When a single Au adatom at an A step (with a square microfacet) of Cu(111) is calculated with RPBE (remark: the same calculation in r2SCAN+rVV10 missed its lab check on barriers), the diffusion barrier for hops on the terrace above the step is 0.064 eV, the Ea for hopping along the step foot is 0.249 eV, the step-down diffusion barrier via the hopping mechanism, relative to the upper-edge site is 0.364 eV, the EES (hopping), descent saddle relative to terrace saddle is 0.210 eV, the activation energy for step descent via the exchange mechanism, starting at the upper edge is 0.374 eV and the EES (exchange), descent saddle relative to terrace saddle is 0.220 eV.
We ran r2SCAN+rVV10 on a single Ru adatom at a square-microfacet (A-type) step on Ru(0001) with Ta occupying every third site along its edge (remark: this method missed its lab check on barriers; the program warned about an electronic state; the slab's magnetism may be an artefact; the added element's arrangement is assumed) and found that its diffusion barrier for hops on the terrace above the step is 0.482 eV, its step-down diffusion barrier via the hopping mechanism, relative to the upper-edge site is 1.029 eV, its EES (hopping), descent saddle relative to terrace saddle is 0.443 eV, its activation energy for step descent via the exchange mechanism, starting at the upper edge is 0.431 eV and its EES (exchange), descent saddle relative to terrace saddle is -0.154 eV.